First-principles data

Crystal	Symmetry	System	Method	Remark	Result
an extra V atom in amorphous Ta39Al14N47	-	relaxed from the largest voids, mean over sites	DFT (r2SCAN)	a learned potential made the glass	net Bader charge on V at the saddle point of the lowest-barrier jump 1.10 e; Bader volume of V at the saddle point of the lowest-barrier hop 11.3 Å³; local magnetic moment of V at the transition state of the lowest-barrier jump 1.70 μB; shortest interatomic distance to V at the saddle point of the minimum-barrier jump 2.01 angstrom
single V atom on freestanding monolayer 1H-MoSe₂ with one Mo and three adjacent Se atoms removed from the upper face	-	landing site when arriving from above	r2SCAN+rVV10	-	V Bader charge 1.09 e; local magnetic moment on the V atom from Hirshfeld partitioning 1.02 μB; total magnetic moment 1 μB; nearest-neighbor V–Se distance 2.43 angstrom; nearest-neighbor V–Mo distance 2.65 angstrom
MoN (molybdenum mononitride)	Pnma	migration of the vanadium interstitial, axes b < c < a	DFT (r2SCAN)	-	Q_Bader(V), lowest-energy state 1.14 e; local magnetic moment on V in the most stable configuration 0 μB; ground-state relaxation volume 15.2 Å³; closest V-N contact in the lowest-energy structure 1.87 angstrom; closest V-Mo contact in the lowest-energy structure 2.35 angstrom
single interstitial V atom in a-Ir₄₅Ta₅₅	-	initially placed in the largest voids and relaxed, averaged over sites	DFT (r2SCAN)	a learned potential made the glass	net Bader charge on V at the saddle point of the lowest-barrier jump 0.64 e; Bader volume of V at the saddle point of the lowest-barrier hop 11.0 Å³; local magnetic moment of V at the transition state of the lowest-barrier jump 0.2 μB; shortest interatomic distance to V at the saddle point of the minimum-barrier jump 2.37 angstrom